Q: What does TPSS give for a (10-10)-oriented surface of BiKS<sub>2</sub> in No. 164 (10.5 Å film)?
A: The ionization potential is 5.0 eV.

Q: What does PBEsol give for the (001) surface of Sc2GeTe4 in P-1 (19.2 Å film)?
A: The ionization potential is 4.8 eV.

Task: estimate the HSE06 result for a (11-20)-oriented surface of Ag<sub>6</sub>TeO<sub>6</sub> in No. 148 (10.3 Å film).
Answer: ionization potential 5.7 eV

Task: estimate the r2SCAN+rVV10 result for an isolated sheet of α-TiCl<sub>3</sub> (1 layer).
Answer: ionization potential 5.7 eV

Task: estimate the HSEsol result for a (110)-oriented surface of Li<sub>2</sub>BrI in No. 122 (8.6 Å film).
Answer: ionization potential 7.4 eV

Q: What does r2SCAN give for a (11-20)-oriented surface of SnGe<sub>4</sub>S<sub>4</sub>Te in No. 160 (7.8 Å film)?
A: The ionization potential is 4.9 eV.

Q: What does LAK give for a (001)-oriented surface of CdPb<sub>2</sub>S<sub>3</sub> in No. 71 (6.1 Å film)?
A: The ionization potential is 4.4 eV.

Q: What does HISS give for a (110)-oriented film of ZnMgTe<sub>2</sub> (about 11 Å thick)?
A: The ionization potential is 6.3 eV.

Task: estimate the r2SCAN result for a (100)-oriented surface of InTlSe in No. 12 (5.4 Å film).
Answer: ionization potential 4.4 eV

Q: What does r2SCAN give for a (111)-oriented surface of Se in No. 221 (9.7 Å film)?
A: The ionization potential is 6.2 eV.
Experiment gives Se (amorphous) an ionisation energy of 5.7 eV (photoemission threshold).

Task: estimate the HSE06 result for the (11-20) surface of SrAlSiH in P3m1 (16.8 Å film).
Answer: ionization potential 4.3 eV

Task: estimate the PBEsol result for a (110)-oriented surface of HgCdTe<sub>2</sub> in No. 122 (6.9 Å film).
Answer: ionization potential 5.1 eV

Task: estimate the PBEsol result for the (100) surface of CoPTe in Pca21 (5.8 Å film).
Answer: ionization potential 4.6 eV

Q: What does LDA give for a (100)-oriented surface of Cs<sub>3</sub>H<sub>2</sub>F in No. 139 (6.5 Å film)?
A: The ionization potential is 2.4 eV.

Task: estimate the HISS+SOC result for a (010)-oriented surface of Al<sub>3</sub>B<sub>2</sub>P<sub>4</sub>As in No. 8 (7.1 Å film).
Answer: ionization potential 6.2 eV

Task: estimate the HSEsol result for a (010)-oriented surface of Ga<sub>3</sub>In<sub>2</sub>PAs<sub>4</sub> in No. 44 (10.2 Å film).
Answer: ionization potential 5.4 eV

Q: What does TASK give for a (001)-oriented surface of NbCeO<sub>4</sub> in No. 88 (11.2 Å film)?
A: The ionization potential is 2.9 eV.

Q: What does r2SCAN+rVV10 give for a (100)-oriented surface of LiKS in No. 129 (17.1 Å film)?
A: The ionization potential is 4.3 eV.

Task: estimate the PBEsol result for a (11-20)-oriented surface of VPbAsO<sub>6</sub> in No. 149 (5.0 Å film).
Answer: ionization potential 7.8 eV

Task: estimate the PBEsol result for an isolated sheet of In<sub>8</sub>Te<sub>5</sub>SeS<sub>2</sub> (remark: doubtful).
Answer: ionization potential 5.5 eV

Task: estimate the HISS result for a (110)-oriented film of ScRbO<sub>2</sub> (about 10 Å thick (on the ordered crystal's own axes), with Cs for the outermost Rb).
Answer: ionization potential 5.4 eV

Task: estimate the r2SCAN result for a (100)-oriented surface of TaCuRb<sub>2</sub>S<sub>4</sub> in No. 70 (5.5 Å film).
Answer: ionization potential 4.4 eV

Q: What does HISS give for a sheet of Ta2W2S7Se in Cm (1 layer) (remark: doubtful)?
A: The ionization potential is 6.3 eV.

Task: estimate the r2SCAN+D3(BJ)-ATM result for the (010) surface of Ba2SrWO6 in C2/m (9.0 Å film).
Answer: ionization potential 5.3 eV

Task: estimate the HSE06+D3 result for an isolated sheet of Mo<sub>2</sub>SSe<sub>2</sub>Te in No. 12 (2 layers).
Answer: ionization potential 6.0 eV

Q: What does r2SCAN give for a (11-20)-oriented surface of Bi<sub>2</sub>SrBaLi<sub>2</sub> in No. 164 (9.9 Å film)?
A: The ionization potential is 3.4 eV.

Q: What does HSE06 give for a (010)-oriented surface of AuScBaSe<sub>3</sub> in No. 11 (8.1 Å film)?
A: The ionization potential is 5.4 eV.

Task: estimate the LDA result for the (11-20) surface of YAlCO in R-3m (8.6 Å film).
Answer: ionization potential 3.6 eV

Task: estimate the r2SCAN result for a (010)-oriented surface of WYN<sub>3</sub> in No. 40 (7.2 Å film).
Answer: ionization potential 4.8 eV

Task: estimate the mBEEF result for a (11-20)-oriented surface of KN<sub>3</sub> in No. 166 (10.3 Å film).
Answer: ionization potential 5.1 eV

Task: estimate the PBEsol result for a (100)-oriented surface of SnSe<sub>3</sub> in No. 11 (11.1 Å film).
Answer: ionization potential 4.7 eV

Task: estimate the r2SCAN+rVV10 result for a sheet of Ge2SeTe in Pmc21 (1 layer) (remark: doubtful).
Answer: ionization potential 4.4 eV